| Formula | Space group | Method | Crystallographic density Dx [g/cm3] | Signed distance to the hull of all other phases (positive above) [meV/atom] | Crystal binding energy relative to isolated atoms [eV per atom] | DOS at the Fermi level [per eV per atom] |
|---|---|---|---|---|---|---|
| monoclinic Ir4Si5 | No. 11 | r2SCAN+rVV10 | 11.66 | -3 | 6.76 | 0.14 |